With Boltzmann equation in the hybrid HSE06, we obtain for CaHf5TiTaCo7Sb7As in R3m (temperature: 300) an average frequency-normalised phonon broadening at 300 K at the HSE06 level of 0.6 % and a relative coherence contribution to the lattice thermal conductivity at 300 K (BTE, HSE06) of 4.04 %. With Boltzmann equation in the hybrid HSE06, we obtain for the strontium gold scandium oxide Sr2AuScO4 in Pbcn (temperature: 300) an average frequency-normalised phonon broadening at 300 K at the HSE06 level of 17.5 %. Calculations on the platinum vanadium oxide Pt2VO6 in C2/m (temperature: 300) with Boltzmann equation in the hybrid HSE06 yield an average frequency-normalised phonon broadening at 300 K at the HSE06 level of 0.8 % and a relative coherence contribution to the lattice thermal conductivity at 300 K (BTE, HSE06) of 1.21 %. With Boltzmann equation in the hybrid HSE06, we obtain for the yttrium copper oxide Y2Cu2O5 in Pmmn (temperature: 300) an average frequency-normalised phonon broadening at 300 K at the HSE06 level of 2.7 % and a relative coherence contribution to the lattice thermal conductivity at 300 K (HSE06) of 6.00 %. With Boltzmann equation in the hybrid HSE06, we obtain for the gallium aluminum oxide Ga5Al7O16 in R3m (temperature: 300) an average frequency-normalised phonon broadening at 300 K at the HSE06 level of 1.5 % and a relative coherence contribution to the lattice thermal conductivity at 300 K (BTE, HSE06) of 12.61 %. With Boltzmann equation in the hybrid HSE06, we obtain for Mg13Se7S6 in R-3m an average frequency-normalised phonon broadening at 300 K at the HSE06 level of 2.6 % and an orientation-averaged phonon thermal conductivity at 300 K calculated with the HSE06 hybrid functional of 4.14 W/m-K. Calculations on AlV3O6F2 in Pmm2 (temperature: 300) with Boltzmann equation in the hybrid HSE06 yield an average frequency-normalised phonon broadening at 300 K at the HSE06 level of 1.1 % and a relative coherence contribution to the lattice thermal conductivity at 300 K (BTE, HSE06) of 2.28 %. Calculations on GaCrVO4Cl in C2/m (temperature: 300) with Boltzmann equation in the hybrid HSE06 yield an average frequency-normalised phonon broadening at 300 K at the HSE06 level of 0.8 % and a relative coherence contribution to the lattice thermal conductivity at 300 K (BTE, HSE06) of 1.35 %. Calculations on Ba2CuMoO6 in Cmc21 (temperature: 300) with Boltzmann equation in the hybrid HSE06 yield an average frequency-normalised phonon broadening at 300 K at the HSE06 level of 4.0 % and a relative coherence contribution to the lattice thermal conductivity at 300 K (BTE, HSE06) of 25.03 %. Calculations on wadeite-type Tl2TiSi3O9 (temperature: 300) with Boltzmann equation in the hybrid HSE06 yield an average frequency-normalised phonon broadening at 300 K at the HSE06 level of 10.1 %. Calculations on the strontium iron oxide SrFe2O4 in P21 (temperature: 300) with Boltzmann equation in the hybrid HSE06 yield an average frequency-normalised phonon broadening at 300 K at the HSE06 level of 3.5 % and a relative coherence contribution to the lattice thermal conductivity at 300 K (BTE, HSE06) of 27.71 %. Calculations on Sr2Al2TiGeO6(BO3)2 in R-3 (temperature: 300) with Boltzmann equation in the hybrid HSE06 yield an average frequency-normalised phonon broadening at 300 K at the HSE06 level of 2.0 % and a relative coherence contribution to the lattice thermal conductivity at 300 K (BTE, HSE06) of 11.79 %.